DFT results

1. gaseous ZnMe(NEtMe), name: (ethylmethylamido)(methyl)zinc: r²SCAN-D4//ωB97X-D3(BJ) (remark: not checked against measurements; the ion is at best metastable) adiabatic electron affinity (EA_a) -0.26 eV, anion vertical electron detachment energy (VEDE) 0.76 eV